crystal, case, method, remark, result
glassy tin gallium oxide (Sn0.79Ga0.21O1.895), -, r²SCAN+rVV10, a learned potential made the glass, mean Z*_Ga 3.16 e; mean Z*_O -2.08 e; mean Z*_Sn 4.15 e
glassy HfO2, "substitutional Ag impurity at the Hf site, site-averaged", r2SCAN meta-GGA, the same calculation in HSE06 failed its lab check; a learned potential made the glass, (0/-1) level relative to the valence band maximum 0.52 eV; (-1/-2) level relative to the valence band maximum 1.22 eV; (-2/-3) level relative to the valence band maximum 1.76 eV